DFT results

## BN (P-6m2, No. 187), freestanding sheet, 2 layers thick
LDA results
remark: doubtful
EA: 1.82 eV
experiment: BN (cubic, F-43m): electron affinity -0.3 eV

## WRuO4 (Cmmm, No. 65)
PBE results
bulk modulus B: 255 GPa

## L11 NiCu, (11-20) facet, 8.8 Å thin film
PBE results
electron work function: 4.52 eV

## ordered Zr0.5Ti0.5Si2 (Amm2, No. 38), neutral missing Si atom (v_{Si}) (site 4 of 4), 54-atom host supercell
PBEsol results
density of electronic states g(E) within roughly 0.4 eV on either side of the Fermi level: 0.277 states/eV per atom

## CsSrCl3 (Cmcm, No. 63), (110) facet, 16.5 Å thin film
PBEsol results
valence band maximum below the vacuum level: 6.69 eV

## Mo3Al8 (C2/m, No. 12), In on the Al site (In_{Al}) (site 1 of 4), 1/24 substitution
rev-vdW-DF2 results
remark: doubtful: it includes the strain energy of another functional's geometry
ΔE_sub: 1.28 eV

## KO3Br (R3m, No. 160)
r2SCAN results
unit cell dimension a: 5.951 Å
length of lattice vector c: 8.270 Å
calculated density: 3.279 g/cc
average nearest-neighbor distance: 1.907 Å
mean separation ⟨d⟩ between bromine and its 3 closest neighbors: 1.665 Å
experiment: a = 6.014, c = 8.156 Å, density 3.27 g/cm³ (hexagonal, 298 K)

## W3MoSi8 (Cmmm), (010) surface, 11.7 Å film
MACE-MPA-0 (machine-learned potential) results
surface energy γ: 2.24 J/m^2